Calculated properties

* a-GaZnO (Ga:Zn = 5:1), O atom (bonded to 2 Ga and 1 Zn; 2.38 Å from the defect) at an O vacancy holding one H (charge -1; as H on metal; the missing O was bonded to 2 Ga and 2 Zn; nearest metals Zn at 1.6 Å, Ga at 1.8 Å, Ga at 2.1 Å, Zn at 2.2 Å and Ga at 3.2 Å): DFT (r2SCAN) (remark: such values missed their lab check; a learned potential made the glass; metals trap two of the electrons) ¹⁷O C_Q 5.68 MHz, quadrupolar asymmetry parameter ηQ 0.43
* the reaction IrCp(CO)2* + O* → Ir(CO)2* + cyclo[CH(O)CHCHCHCH]* on Ir(111) precovered with 5.0 O per nm², 1.61 nm² cell: r2SCAN+rVV10//rev-vdW-DF2 (remark: the same calculation in rev-vdW-DF2 missed its lab check on clean surfaces' barriers; an adsorbate's ring lies on the surface, and has nearly left its metal; the barrier may be too low, as DFT didn't follow the whole path; DFT didn't follow the whole path) ETS − EIS, with the reactants adsorbed separately as the initial state 1.51 eV
* fivefold-coordinated site on GaF3(01-12), ligand transfer F* + NbCl5 → Cl* + NbFCl4, which hands Cl to a top Ga atom (originally bonded to 5 F), surface area of 2.01 nm² per cell: r2SCAN+rVV10 (remark: this method missed its lab check on barriers; a lower path may exist; a more strongly bound state lies off this path; no saddle was found; the ligand ends on another atom) effective barrier including desorption, defined as the largest rise from any state to a later state 1.35 eV
* Ru [P63/mmc], cleavage through a sheet of Ta on Ru sites in the (0001) plane, 3.95 Ta per nm² or 1 per 4 primitive cells of the plane, neutral cell, cut between atomic planes 2.13 Å apart: RPBE on rescaled r2SCAN geometries (remark: not checked against measurements) change in rigid work of separation per Ta atom relative to the pure crystal 0.01 eV, ideal cleavage strength (rigid separation, estimated at the opening where the r2SCAN stress peaks) 34.4 GPa, relative shift of the maximum traction from the pure-crystal value, estimated at the opening of maximum traction in r2SCAN -1.5 %
* BiF5 as a crystalline solid, chain structure, space group I4/m, 1 formula unit per primitive cell: rev-vdW-DF2 (remark: this method missed its lab check on differences between like compounds; melting and decomposition are ignored; the crystal's bond lengths may be wrong, to judge by measurements; this functional's sublimation energies depend on the pseudopotentials) log10(p_vap/Pa) at 0 °C 0.0, log10(p_vap/Pa) at 25 °C 1.3, log10(p_vap/Pa) at 50 °C 2.4, log10(p_vap/Pa) at 100 °C 4.2, sublimation temperature at 1 Torr vapor pressure 316 K
* Ga DB backed by three N atoms near the GaN(1-100)/Si3N4 interface, located in GaN, interface 1 at a distance of 0.6 Å: hybrid DFT (HSE06) (remark: one site in one model; one charge is only metastable; this method failed its lab check on Si and SiC) energy of the 0/-1 transition level relative to the valence-band edge of GaN 3.59 eV
* a-In2O3, reaction In-O + H2S → In-SH + H-O of one molecule with one In-O bond, one site picked for a low TS, d(In–O) = 2.36 Å, CN(attacked In) = 6 O, CN(leaving O) = 4 In, ∠In–O–In = 93°, 93°, 134° to the bond: r2SCAN+rVV10 (remark: this method missed its lab check on reaction energies; a learned potential made the glass; other bonds change too; the search is unsure in glasses with a metal; the molecule falls apart with no barrier) reaction free energy (25 °C, 1 bar of each gas) 2.07 eV, reaction free energy (400 °C, 1 bar of each gas) 2.75 eV, reaction free energy (900 °C, 1 bar of each gas) 3.60 eV
* reaction TiF2* → TiF* + F* on Al-terminated γ-TiAl(110) precovered with 17.5 Al per nm², in-plane cell area 1.37 nm²: rev-vdW-DF2 (remark: this method missed its lab check on clean surfaces' barriers) transition-state energy relative to the adsorbed reactant 0.57 eV, transition-state energy relative to the separately adsorbed products 0.48 eV, change in transition-state energy from the clean surface, with both energies relative to the gas -0.09 eV
* protolytic elimination of HCl from SiHCl2I + HI to form SiHClI2 in the gas phase: transition-state theory with Eckart tunneling on PW6B95-D3(BJ)//ωB97X-D3(BJ) (remark: the same calculation in ωB97M-V missed its lab check on rates) common logarithm of the high-pressure limiting rate coefficient in cm³ molecule⁻¹ s⁻¹ at 100 °C -35.3, common logarithm of the high-pressure limiting rate coefficient in cm³ molecule⁻¹ s⁻¹ at 200 °C -30.6, common logarithm of the high-pressure limiting rate coefficient in cm³ molecule⁻¹ s⁻¹ at 300 °C -27.6, common logarithm of the high-pressure limiting rate coefficient in cm³ molecule⁻¹ s⁻¹ at 400 °C -25.4
* Sn occupying a Cu site at the coincidence-site-lattice Σ5 (310)[001] symmetric tilt boundary in θ-CuAl2, one solute per 0.91 nm² of boundary area: RPBE (remark: not checked against measurements) E_seg,min (from a substitutional site in bulk CuAl2, negative if bound) -0.25 eV
* α-cristobalite SiO2(101) with 4.9 single silanols per nm², reaction O-Ni(C5H5)* + H2O → O-Ni(OH)* + CpH (co-reactant's ligand exchange; following O-H* + NiCp2 → O-Ni(C5H5)* + CpH; the grafted Ni is bonded to one O of the surface), 1.63 nm² cell: r2SCAN+rVV10 bond distance of the new Ni-O bond in the product state 1.80 angstrom
* a-GaZnO (Ga:Zn = 2:1), O atom (bonded to 2 Ga and 1 Zn; 3.01 Å from the defect) (the higher in shift of 2 such) at an O vacancy holding one H (charge +1; as H on metal; the missing O was bonded to 2 Ga and 1 Zn; nearest metals Ga at 1.7 Å, Zn at 3.0 Å, Ga at 3.0 Å, Ga at 3.2 Å and Ga at 3.5 Å): DFT (r2SCAN) (remark: not checked against measurements; a learned potential made the glass; includes a lasting rearrangement of the glass; without the cell's charged background, about 0.2 eV higher per unit of positive charge; with the core hole its sign may differ) initial-state O 1s core-level shift (CLS) from the mean O binding energy in the defect-free film 0.29 eV, initial-state oxygen 1s core-electron binding energy minus that of the same atom without the defect 0.33 eV